DFT results

InGaZnO<sub>4</sub> (No. 10), N<sub>O</sub>-V<sub>O</sub>, Ga and Zn ordered in rows, charge 0, spin 1/2, on the O site with 2 Ga and 2 Zn at a mean 1.99 Å and the O site with 2 Ga and 2 Zn at a mean 2.03 Å, about C1 symmetry, nucleus: In with 6 O at 2.15 to 2.23 Å, 3.64 Å from the atom with the most spin by HSE06 (remark: this charge is never the stable one; the isotropic part lacks core polarization) => A<sub>iso</sub>(¹¹⁵In) 79.3 MHz, ¹¹⁵In anisotropic HF coupling A<sub>aniso</sub> (A∥ = A<sub>iso</sub> + 2A_aniso) 2.12 MHz
bixbyite In2O3 (Ia-3), vacancy of In, charge +1, spin 1, on the In site with 6 O at a mean 2.19 Å, about C1 symmetry, nucleus: In with 6 O at 2.12 to 2.47 Å, 4.17 Å from the atom with the most spin, mean of 2 alike by r2SCAN on HSE06 geometries (remark: a lower, rearranged state exists; the state is in doubt; the isotropic part lacks core polarization) => A<sub>iso</sub>(¹¹⁵In) -19.2 MHz, ¹¹⁵In anisotropic HF coupling A<sub>aniso</sub> (A∥ = A<sub>iso</sub> + 2A_aniso) 0.23 MHz